formula  symmetry  case  functional  remark  surface energy [J/m²]
monoclinic platinum diarsenide  C2/m  (001) face, thickness t = 22.1 Å  PBEsol  -  0.84
monoclinic NiCu3  C2/m  (010) face, thickness t = 5.0 Å  MACE-MPA-0 (machine-learned potential)  -  1.71
hexagonal lutecium  P63/mmc  (11-20) face, thickness t = 8.8 Å  PBEsol  doubtful: it includes the strain energy of another functional's geometry  1.26
FeB-type titanium monosilicide  Pnma  (100) face, thickness t = 9.8 Å  PET-OMat-S (machine-learned potential)  -  2.27
Mg2AsI  R3m  (11-20) surface, 8.9 Å film  PBE+D3  doubtful: it includes the strain energy of another functional's geometry  0.42
half-Heusler TiPtGe  -  (110) face, thickness t = 12.5 Å  optB88-vdW  doubtful: it includes the strain energy of another functional's geometry  2.08
hexagonal Mo3TlTe3  P63/m  (0001) face, thickness t = 4.6 Å  PBEsol  -  0.93
tetragonal TiCoNiSi6  I4mm  (100) face, thickness t = 7.2 Å  SevenNet-0 (machine-learned potential)  -  1.09
HfNF  F-43m  (110) surface, 9.1 Å film  AM05  doubtful: it includes the strain energy of another functional's geometry  1.15
monoclinic FeTi2S2Se2  C2/m  (001) face, thickness t = 5.2 Å  MACE-MPA-0 (machine-learned potential)  -  0.98
GaAlP2  P-4m2  (100) surface, 13.6 Å film  PBEsol  doubtful: it includes the strain energy of another functional's geometry  0.94
monoclinic Cu3Al2  C2/m  (001) face, thickness t = 4.2 Å  PBEsol  -  1.69
cubic AgSe  F-43m  (110) face, thickness t = 14.8 Å  PBE  -  0.25
hexagonal MgScPtSi  P63mc  (10-10) face, thickness t = 11.2 Å  LDA  doubtful: it includes the strain energy of another functional's geometry  1.70
trigonal Cu2ZrP2  P-3m1  (0001) face, thickness t = 6.1 Å  PET-MAD-S 1.6 (machine-learned potential)  -  0.86
cubic sodium monosulfide  Fm-3m  (110) face, thickness t = 15.8 Å  PBEsol  doubtful: it includes the strain energy of another functional's geometry  0.42